First-principles data

gaseous PdO(OH), name: hydroxooxopalladium by r²SCAN-D4//ωB97X-D3(BJ) (remark: not checked against measurements) -> vertical ionization energy 10.04 eV, adiabatic ionization energy 10.03 eV, vertical electron affinity 2.54 eV, adiabatic electron affinity 2.61 eV, anion vertical detachment energy 2.68 eV
clean (100) surface of TiN, RuO4 adsorbed on a full inhibitor layer of HCOOH (bound by HCOOH → CHO2* + ½ H2; 5.6 per nm²), 1.78 nm² cell by r²SCAN+rVV10 (remark: its electronic state is in doubt; the adsorbed precursor is ionized, so this holds only at about one per cell) -> shortest distance from the molecule's O to an inhibitor's H 2.32 Å, height of the precursor's Ru above the undisturbed layer's top heavy atom 2.9 Å, net Bader charge of the adsorbed molecule -0.54 e